compound, system, method, remark, result
amorphous SiO2 with 4.1 OH per nm², "etch step (*O)Si(OH)3 + HCOOH(g) → *OH + Si(OCHO)(OH)3(g) (HCOOH breaking the last Si-O back bond; once the site has reacted with 2 H2O), at the Si that starts bonded to O at 1.61, O at 1.61, O at 1.63 and O at 1.65 Å, whose 1.63 Å bond breaks, 1.45 nm² cell", r2SCAN+rVV10, "one patch of a glass that a learned potential made; one site of one small amorphous model; the surface is metastable, as it has a lower form", length of the new oxygen–hydrogen bond in the reaction product 0.98 Å
low-density a-InGaZnO4 (ρ = 5.24 g/cm³), "Zn atom (bonded to 4 O; 2.57 Å from the defect) at interstitial H (charge +1; as a hydroxyl; nearest metals Zn at 2.5 Å, Zn at 2.6 Å, Zn at 2.6 Å, In at 2.7 Å and In at 3.2 Å)", HSE06 on r2SCAN geometries, such values missed their lab check; a learned potential made the glass; includes a lasting rearrangement of the glass, ⁶⁷Zn quadrupole coupling constant (C_Q) -23.1 MHz